Relaxed structures from a DFT study of interstitial C near the interface of nitrided SiO2 on the polar faces of 4H-SiC

They can include metastable forms and reference structures, such as a clean host or a free molecule. Learned potentials proposed many of the starting structures, and made any amorphous part.

A periodic cell (C84H3N13O62Si122, charge -2), relaxed in HSE06:
284
Lattice="11.0972 0 0 -0.4268 11.089 0 -0.4669 -0.38 26.8402" pbc="T T T"
C 7.993 0.721 0.569
C 2.038 2.083 0.733
C 3.29 7.304 0.686
C 0.205 7.957 0.674
C 10.136 2.958 0.826
C 6.336 6.535 0.752
C 1.219 5.077 0.888
N 8.375 8.806 0.909
N 5.409 9.587 0.893
N 10.549 10.99 0.922
N 5.011 1.399 0.953
N 7.1 3.628 0.997
N 4.198 4.304 0.998
N 9.248 5.84 1.028
N 2.454 10.271 0.964
Si 9.735 1.153 1.339
Si 5.026 7.872 1.3
Si 1.994 8.567 1.336
Si 10.049 9.304 1.314
Si 7.107 10.028 1.285
Si 1.582 0.346 1.385
Si 6.687 1.924 1.38
Si 3.765 2.61 1.394
Si 2.949 5.537 1.448
Si 8.046 7.093 1.42
Si 4.143 10.78 1.392
Si 0.771 3.352 1.452
Si 8.78 4.155 1.46
Si 5.846 4.799 1.459
Si -0.16 6.267 1.482
C 9.687 1.156 3.235
C 4.994 7.795 3.211
C 1.993 8.517 3.234
C 10.129 9.259 3.223
C 7.132 10.053 3.204
C 1.58 0.403 3.268
C 6.714 1.88 3.264
C 3.715 2.615 3.281
C 0.749 3.356 3.314
C 8.835 4.109 3.321
C 5.859 4.852 3.32
C 2.884 5.587 3.311
C -0.119 6.311 3.33
C 7.979 7.078 3.291
C 4.144 10.757 3.27
Si 6.279 0.164 3.902
Si 3.288 0.893 3.917
Si 0.302 1.629 3.912
Si 8.411 2.376 3.917
Si 5.428 3.113 3.923
Si 2.455 3.853 3.938
Si 10.551 4.584 3.947
Si 7.56 5.351 3.945
Si 4.584 6.087 3.927
Si 1.592 6.81 3.926
Si 9.691 7.56 3.924
Si 6.7 8.321 3.878
Si 3.71 9.028 3.88
Si 0.725 9.762 3.891
Si 8.842 10.511 3.869
C 6.277 0.164 5.793
C 3.289 0.9 5.801
C 0.301 1.635 5.796
C 8.414 2.377 5.801
C 5.43 3.119 5.804
C 2.447 3.861 5.813
C 10.552 4.595 5.818
C 7.562 5.349 5.818
C 4.58 6.089 5.806
C 1.588 6.818 5.808
C 9.691 7.563 5.804
C 6.697 8.309 5.776
C 3.711 9.031 5.779
C 0.728 9.766 5.782
C 8.839 10.51 5.769
Si 1.581 0.401 6.425
Si 9.693 1.141 6.426
Si 6.707 1.887 6.438
Si 3.723 2.626 6.437
Si 0.736 3.362 6.44
Si 8.839 4.108 6.436
Si 5.854 4.85 6.44
Si 2.873 5.59 6.439
Si -0.125 6.33 6.435
Si 7.981 7.077 6.436
Si 4.996 7.812 6.429
Si 2.007 8.542 6.437
Si 10.12 9.287 6.43
Si 7.13 10.026 6.423
Si 4.141 10.757 6.43
C 1.582 0.404 8.298
C 9.693 1.143 8.299
C 6.704 1.894 8.313
C 3.724 2.631 8.305
C 0.736 3.366 8.31
C 8.835 4.115 8.3
C 5.85 4.851 8.313
C 2.872 5.591 8.307
C -0.13 6.335 8.302
C 7.983 7.076 8.315
C 4.995 7.811 8.306
C 2.004 8.547 8.319
C 10.12 9.293 8.311
C 7.128 10.027 8.304
C 4.138 10.761 8.315
Si 2.024 2.119 8.942
Si 10.108 2.876 8.928
Si 1.157 5.113 8.937
Si -0.117 -0.073 8.965
Si 7.986 0.663 8.951
Si 4.994 1.402 8.96
Si 7.136 3.624 8.957
Si 4.145 4.354 8.96
Si 9.269 5.835 8.957
Si 6.272 6.578 8.953
Si 3.288 7.316 8.959
Si 0.291 8.052 8.969
Si 8.414 8.805 8.953
Si 5.419 9.529 8.956
Si 2.426 10.273 8.97
C 7.984 0.671 10.83
C 4.987 1.41 10.841
C 2.032 2.111 10.805
C 10.108 2.881 10.782
C 7.144 3.632 10.834
C 4.15 4.359 10.841
C 1.158 5.124 10.794
C 9.268 5.837 10.837
C 6.272 6.58 10.833
C 3.282 7.315 10.838
C 8.413 8.816 10.833
C 5.412 9.524 10.842
C -0.114 -0.064 10.856
C 0.277 8.05 10.856
C 2.417 10.274 10.861
Si 0.744 3.371 11.335
Si 7.989 7.082 11.443
Si 9.702 1.177 11.469
Si 6.699 1.913 11.455
Si 3.699 2.649 11.508
Si 8.868 4.111 11.496
Si 5.862 4.852 11.48
Si 2.859 5.583 11.474
Si -0.131 6.308 11.531
Si 4.984 7.788 11.493
Si 1.983 8.537 11.48
Si 10.119 9.31 11.499
Si 7.118 10.037 11.46
Si 4.132 10.769 11.466
Si 1.579 0.426 11.556
C 0.791 3.346 13.081
C 9.697 1.191 13.339
C 6.692 1.922 13.312
C 2.871 5.583 13.335
C 7.989 7.098 13.29
C 1.972 8.525 13.334
C 7.103 10.045 13.335
C 4.125 10.763 13.339
C 3.695 2.675 13.403
C 8.891 4.114 13.384
C 5.89 4.865 13.373
C -0.144 6.301 13.432
C 4.974 7.769 13.401
C 10.102 9.342 13.397
C 1.569 0.426 13.527
Si 6.245 0.2 13.928
Si 8.418 2.415 13.947
Si 7.634 5.369 13.911
Si 3.675 9.027 13.909
Si 3.308 0.944 14.007
Si 0.282 1.837 14.011
Si 5.423 3.156 13.985
Si 2.269 3.934 14.029
Si 4.55 6.007 14.031
Si 1.588 6.754 14.019
Si 9.68 7.6 13.954
Si 6.699 8.302 13.96
Si 8.795 10.581 13.956
Si -0.338 4.401 14.146
Si 0.721 9.742 14.091
H 6.702 8.307 15.439
C 0.086 3.004 15.459
C 1.154 4.197 15.535
O 7.783 5.54 15.53
O 3.495 8.998 15.522
O 3.618 0.992 15.63
O 8.323 2.206 15.58
O 8.529 10.755 15.589
N 6.274 0.415 15.673
N 5.376 3.111 15.75
O 4.553 5.674 15.668
N 1.779 6.79 15.731
N 9.469 7.762 15.66
N 0.752 9.353 15.817
Si 7.89 0.76 16.177
Si 2.167 8.374 16.247
Si 5.04 1.476 16.269
H 10.685 2.778 16.391
Si 8.926 6.307 16.399
O 10.193 5.321 16.538
Si 4.976 4.491 16.715
Si -0.49 8.519 16.714
Si 0.772 5.688 16.789
O 0.178 7.3 17.523
O 6.068 5.163 17.724
O 8.187 6.761 17.747
O 7.885 0.836 17.764
O 3.909 3.901 17.839
O 2.69 8.42 17.761
O 4.893 1.495 17.889
O 9.974 9.398 17.932
O 1.148 5.356 18.471
Si 6.851 6.322 18.511
Si 3.954 2.542 18.716
O 5.926 7.637 18.729
O 0.21 0.556 18.868
O 2.485 1.9 18.92
Si 7.615 0.273 19.234
Si 10.026 10.306 19.235
Si 2.44 8.77 19.284
O 5.958 10.303 19.302
O 2 10.329 19.364
Si 1.684 0.665 19.535
Si 5.473 8.806 19.742
O 8.523 10.601 19.676
Si 0.663 6.232 19.767
O 7.411 5.757 19.919
O 1.386 7.714 19.911
O 10.119 6.096 19.994
O 3.889 8.723 20.012
O 7.47 1.589 20.161
O 4.565 2.708 20.208
Si 8.805 5.444 20.674
O -0.407 9.759 20.653
O 8.909 3.813 20.809
O 1.425 0.83 21.148
O 6.172 8.477 21.158
Si 7.918 2.636 21.309
O 1.144 5.649 21.276
Si 5.112 2.545 21.706
O 6.533 3.312 21.833
Si 0.213 10.674 21.848
O 5.433 1.017 22.169
O 8.592 6.04 22.168
O 7.663 10.392 22.17
O 8.634 1.823 22.523
Si 6.644 9.193 22.499
O 10.554 0.09 22.811
O 4.011 3.064 22.754
O 1.267 9.93 22.832
Si 1.284 5.77 22.866
Si 8.99 0.326 23.021
O 5.406 9.808 23.333
O 1.864 4.368 23.418
Si 7.765 6.551 23.433
O 2.322 6.903 23.403
O 7.39 8.105 23.382
Si 5.315 0.22 23.568
O 6.418 5.678 23.67
O -0.067 6.083 23.71
O 3.763 0.175 23.932
Si 3.184 3.664 23.985
Si 2.046 10.348 24.187
O 8.624 0.017 24.588
O 4.567 7.3 24.625
O 4.196 4.68 24.738
O 6.156 0.895 24.8
Si 5.294 5.861 24.805
O 8.668 6.497 24.756
Si 2.969 7.489 24.753
O 2.533 9.017 24.936
O 2.621 2.573 25.046
Si 10.16 6.043 25.069
O 1.541 0.145 25.159
O -0.051 2.153 25.239
O 8.289 2.376 25.375
Si 7.615 0.879 25.532
O 10.014 4.473 25.49
Si 1.437 1.67 25.694
Si 9.749 2.92 25.849
O 2.561 6.691 26.122
O -0.297 7.148 26.117
O 6.085 5.894 26.209
H 0.794 4.7 26.64

A periodic cell (C84H3N13O62Si122, charge -2), relaxed in HSE06:
284
Lattice="11.0972 0 0 -0.4268 11.089 0 -0.4669 -0.38 26.8402" pbc="T T T"
C 7.994 0.719 0.569
C 2.039 2.08 0.732
C 3.291 7.301 0.686
C 0.207 7.955 0.674
C 10.137 2.955 0.826
C 6.337 6.533 0.752
C 1.22 5.074 0.888
N 8.376 8.804 0.909
N 5.41 9.585 0.893
N 10.55 10.987 0.922
N 5.013 1.397 0.953
N 7.101 3.626 0.997
N 4.199 4.301 0.998
N 9.25 5.837 1.027
N 2.455 10.268 0.964
Si 9.736 1.151 1.339
Si 5.027 7.87 1.3
Si 1.996 8.564 1.336
Si 10.05 9.302 1.314
Si 7.108 10.025 1.285
Si 1.584 0.343 1.385
Si 6.688 1.921 1.38
Si 3.766 2.608 1.394
Si 2.95 5.534 1.448
Si 8.048 7.091 1.42
Si 4.144 10.777 1.392
Si 0.772 3.349 1.452
Si 8.781 4.152 1.46
Si 5.847 4.796 1.459
Si -0.158 6.265 1.482
C 9.688 1.154 3.235
C 4.995 7.793 3.211
C 1.994 8.515 3.234
C 10.13 9.257 3.223
C 7.133 10.05 3.204
C 1.582 0.401 3.268
C 6.715 1.877 3.264
C 3.716 2.612 3.281
C 0.751 3.353 3.313
C 8.836 4.107 3.321
C 5.86 4.85 3.32
C 2.886 5.585 3.311
C -0.117 6.308 3.33
C 7.98 7.075 3.291
C 4.145 10.755 3.27
Si 6.28 0.161 3.902
Si 3.289 0.891 3.917
Si 0.304 1.626 3.912
Si 8.412 2.373 3.917
Si 5.429 3.111 3.923
Si 2.456 3.851 3.938
Si 10.552 4.582 3.947
Si 7.561 5.348 3.945
Si 4.585 6.084 3.927
Si 1.593 6.808 3.926
Si 9.692 7.558 3.924
Si 6.701 8.318 3.878
Si 3.711 9.026 3.88
Si 0.726 9.759 3.891
Si 8.843 10.508 3.869
C 6.278 0.162 5.793
C 3.29 0.898 5.801
C 0.302 1.633 5.796
C 8.415 2.374 5.802
C 5.431 3.117 5.804
C 2.448 3.858 5.813
C 10.553 4.592 5.818
C 7.563 5.346 5.818
C 4.581 6.087 5.806
C 1.589 6.816 5.808
C 9.692 7.561 5.804
C 6.699 8.307 5.776
C 3.712 9.028 5.779
C 0.729 9.764 5.782
C 8.84 10.507 5.769
Si 1.582 0.399 6.426
Si 9.694 1.139 6.426
Si 6.708 1.885 6.438
Si 3.725 2.623 6.437
Si 0.738 3.359 6.44
Si 8.84 4.106 6.436
Si 5.855 4.848 6.44
Si 2.874 5.588 6.439
Si -0.124 6.327 6.435
Si 7.982 7.074 6.436
Si 4.997 7.81 6.429
Si 2.009 8.54 6.437
Si 10.121 9.284 6.43
Si 7.132 10.024 6.423
Si 4.142 10.754 6.43
C 1.583 0.402 8.298
C 9.694 1.141 8.299
C 6.705 1.892 8.314
C 3.725 2.629 8.305
C 0.738 3.364 8.31
C 8.837 4.112 8.3
C 5.852 4.848 8.313
C 2.873 5.589 8.307
C -0.128 6.333 8.302
C 7.984 7.074 8.315
C 4.996 7.809 8.306
C 2.005 8.545 8.319
C 10.121 9.291 8.311
C 7.129 10.025 8.304
C 4.14 10.758 8.315
Si 2.025 2.117 8.942
Si 10.11 2.874 8.928
Si 1.159 5.111 8.937
Si -0.115 -0.076 8.965
Si 7.987 0.661 8.951
Si 4.995 1.4 8.96
Si 7.137 3.622 8.957
Si 4.146 4.352 8.96
Si 9.27 5.832 8.957
Si 6.273 6.576 8.953
Si 3.289 7.313 8.959
Si 0.292 8.049 8.969
Si 8.415 8.802 8.953
Si 5.421 9.527 8.956
Si 2.427 10.271 8.97
C 7.986 0.668 10.83
C 4.988 1.407 10.841
C 2.033 2.108 10.805
C 10.109 2.879 10.782
C 7.145 3.63 10.834
C 4.152 4.357 10.841
C 1.159 5.122 10.794
C 9.27 5.834 10.837
C 6.274 6.577 10.833
C 3.283 7.313 10.838
C 8.414 8.813 10.833
C 5.413 9.521 10.842
C -0.113 -0.066 10.856
C 0.278 8.047 10.856
C 2.418 10.272 10.861
Si 0.746 3.369 11.335
Si 7.99 7.079 11.443
Si 9.703 1.175 11.469
Si 6.701 1.91 11.455
Si 3.7 2.646 11.508
Si 8.869 4.109 11.496
Si 5.863 4.85 11.48
Si 2.86 5.58 11.474
Si -0.13 6.306 11.531
Si 4.985 7.786 11.493
Si 1.984 8.535 11.48
Si 10.12 9.308 11.499
Si 7.12 10.035 11.46
Si 4.134 10.767 11.466
Si 1.58 0.424 11.556
C 0.792 3.344 13.08
C 9.698 1.189 13.338
C 6.694 1.92 13.312
C 2.872 5.581 13.335
C 7.99 7.096 13.291
C 1.973 8.523 13.334
C 7.104 10.043 13.335
C 4.126 10.761 13.339
C 3.697 2.673 13.403
C 8.892 4.112 13.384
C 5.891 4.863 13.373
C -0.142 6.299 13.431
C 4.975 7.767 13.401
C 10.103 9.34 13.397
C 1.571 0.424 13.527
Si 6.247 0.198 13.928
Si 8.419 2.413 13.947
Si 7.636 5.366 13.911
Si 3.676 9.024 13.909
Si 3.309 0.941 14.007
Si 0.284 1.835 14.011
Si 5.424 3.154 13.985
Si 2.27 3.931 14.029
Si 4.551 6.005 14.031
Si 1.589 6.752 14.02
Si 9.681 7.598 13.955
Si 6.7 8.3 13.96
Si 8.797 10.579 13.956
Si -0.337 4.4 14.145
Si 0.722 9.739 14.091
H 6.703 8.306 15.438
C 0.087 3.003 15.459
C 1.154 4.197 15.534
O 7.785 5.536 15.53
O 3.496 8.996 15.522
O 3.619 0.989 15.63
O 8.324 2.203 15.58
O 8.53 10.753 15.589
N 6.275 0.412 15.673
N 5.376 3.109 15.75
O 4.554 5.672 15.668
N 1.78 6.788 15.732
N 9.472 7.758 15.66
N 0.753 9.351 15.818
Si 7.891 0.758 16.177
Si 2.168 8.372 16.248
Si 5.041 1.473 16.269
H 10.689 2.775 16.392
Si 8.928 6.304 16.4
O 10.193 5.318 16.545
Si 4.978 4.489 16.715
Si -0.488 8.517 16.714
Si 0.772 5.686 16.79
O 0.18 7.299 17.524
O 6.069 5.161 17.724
O 8.187 6.761 17.747
O 7.886 0.833 17.764
O 3.91 3.899 17.839
O 2.691 8.42 17.761
O 4.893 1.492 17.889
O 9.975 9.396 17.932
O 1.15 5.355 18.472
Si 6.852 6.32 18.511
Si 3.955 2.539 18.717
O 5.927 7.635 18.729
O 0.212 0.553 18.867
O 2.486 1.899 18.922
Si 7.617 0.271 19.234
Si 10.027 10.303 19.235
Si 2.441 8.769 19.284
O 5.959 10.3 19.302
O 2.003 10.328 19.367
Si 1.685 0.664 19.536
Si 5.474 8.804 19.742
O 8.525 10.598 19.676
Si 0.664 6.231 19.767
O 7.412 5.754 19.918
O 1.387 7.713 19.911
O 10.12 6.095 19.994
O 3.89 8.72 20.012
O 7.471 1.587 20.161
O 4.568 2.705 20.208
Si 8.806 5.442 20.674
O -0.406 9.757 20.653
O 8.91 3.811 20.809
O 1.423 0.829 21.148
O 6.172 8.475 21.159
Si 7.92 2.634 21.309
O 1.146 5.648 21.275
Si 5.114 2.542 21.706
O 6.535 3.309 21.834
Si 0.214 10.672 21.848
O 5.434 1.014 22.169
O 8.593 6.04 22.167
O 7.665 10.388 22.171
O 8.637 1.82 22.522
Si 6.644 9.19 22.5
O 10.555 0.084 22.813
O 4.013 3.061 22.753
O 1.27 9.928 22.831
Si 1.286 5.768 22.866
Si 8.991 0.323 23.021
O 5.407 9.806 23.334
O 1.865 4.365 23.417
Si 7.766 6.548 23.433
O 2.323 6.901 23.403
O 7.389 8.102 23.384
Si 5.316 0.218 23.569
O 6.42 5.675 23.67
O -0.066 6.081 23.71
O 3.764 0.174 23.933
Si 3.184 3.661 23.985
Si 2.048 10.346 24.187
O 8.625 0.015 24.588
O 4.569 7.297 24.624
O 4.197 4.677 24.737
O 6.157 0.894 24.8
Si 5.295 5.858 24.804
O 8.669 6.493 24.756
Si 2.97 7.487 24.753
O 2.535 9.014 24.936
O 2.622 2.571 25.045
Si 10.162 6.04 25.068
O 1.542 0.142 25.159
O -0.05 2.15 25.239
O 8.29 2.374 25.374
Si 7.616 0.877 25.532
O 10.016 4.47 25.489
Si 1.437 1.667 25.694
Si 9.75 2.918 25.849
O 2.563 6.69 26.122
O -0.296 7.145 26.117
O 6.085 5.891 26.208
H 0.795 4.697 26.64
